Calculated properties

We ran r²SCAN+rVV10 on P-3m1 PtSe2(0001) on I4/mmm La2BiO2(101), fit 2 and found that its interface separation energy is 0.809 J m-2, its minimum interfacial distance is 2.97 angstrom and its V_CPD is 3.08 eV.
We ran r²SCAN+rVV10 on a film of Bi4Ge3O12 (110) (I-43d) on MgO (100) (Fm-3m) and found that its interface separation energy is 0.830 J m-2, its minimum interfacial distance is 1.84 angstrom and its interfacial dipole shift is 1.02 eV.
When a film of Ba3V2O8 (01-12) (R-3m) on PdS2 (001) (Pbca) is calculated with r²SCAN+rVV10, the interface separation energy is 0.331 J m-2, the minimum interfacial distance is 2.77 angstrom and the interfacial dipole shift is -0.418 eV.
We ran r²SCAN+rVV10 on Pbcn Mo2C(010) on P4/ncc Sr3SiO5(110) (remark: this method failed a lab check: work of separation) and found that its interface separation energy is 1.68 J m-2.
We ran r²SCAN+rVV10 on I4/mmm Ba2ZnN2(001) on Fm-3m MgO(100) and found that its interface separation energy is 0.618 J m-2, its minimum interfacial distance is 2.36 angstrom and its interfacial dipole shift is -2.01 eV.
We ran r²SCAN+rVV10 on a film of RuS2 (100) (Pa-3) on NaMgF3 (101) (Pnma) and found that its interface separation energy is 0.663 J m-2, its minimum interfacial distance is 2.59 angstrom and its interfacial dipole shift is 0.0480 eV.
When Fm-3m Au(100) on Immm Rb2PtS2(011) is calculated with r²SCAN+rVV10 (remark: this method failed a lab check: work of separation), the interface separation energy is 0.687 J m-2.
When Pnma YCuS2(100) on Cmcm SnSe(111), fit 2 is calculated with r²SCAN+rVV10, the interface separation energy is 0.527 J m-2, the minimum interfacial distance is 2.74 angstrom and the interfacial dipole shift is 0.464 eV.
We ran r²SCAN+rVV10 on a film of CaSnO3 (10-14) (R-3) on K3OI (100) (Pm-3m) and found that its interface separation energy is 1.15 J m-2, its minimum interfacial distance is 2.00 angstrom and its interfacial dipole shift is 3.04 eV.
We ran r²SCAN+rVV10 on a film of SrS2 (112) (I4/mcm) on Ge (100) (Fd-3m) and found that its interface separation energy is 0.926 J m-2, its minimum interfacial distance is 2.37 angstrom and its interfacial dipole shift is -1.63 eV.
We ran r²SCAN+rVV10 on a film of NaBr (100) (Fm-3m) on AlN (10-10) (P63mc) and found that its interface separation energy is 0.716 J m-2, its minimum interfacial distance is 2.36 angstrom and its interfacial dipole shift is -1.01 eV.
When a film of Si3N4 (11-20) (P63/m) on BaGeO3 (001) (P212121) is calculated with r²SCAN+rVV10, the interface separation energy is 2.00 J m-2, the minimum interfacial distance is 1.67 angstrom and the interfacial dipole shift is 2.51 eV.